Simulation summary

crystal & symmetry & functional & energy of mixing from TaOsRh2 and NbOsRh2 in the P4/mmm structure [meV/atom] \\
\hline
monoclinic Ta₂NbOs₃Rh₆ intermetallic & C2/m, No. 12 & RPA@r²SCAN & -22.12 \\